Co at the Σ9 (114)[1-10] symmetric tilt grain boundary in fcc Cu, substituting for Cu 2.1 Å from the boundary plane, one solute atom per 1.08 nm²
functional: DFT (r2SCAN)
remark: this method missed its lab check
solute segregation energy, referenced to a substitutional site in bulk Cu (negative values favour segregation): 0.06 eV